{"compound": "Ga4InNAs4(11-20) slab", "space_group": "R3m", "system": "7.8 Å thick film", "method": "DFT (PBEsol)", "ionization energy [eV]": 5.11}